Within HISS, a (010)-oriented Mg₂Zn₃SSe₄ surface [#44] (8.1 Å thick film) (remark: doubtful: it includes the strain energy of another functional's geometry) is found to have a surface formation energy of 0.48 J/m².
Within HISS, Pt substituting for V in A15 V3Pd [Pm-3n] (1 in 24) (remark: doubtful: the cells may differ in a second way, such as a distortion that only some of them made, so their differences needn't come from the stated change) is found to have a DOS within ~0.4 eV of EF of 0.578 states/eV per atom.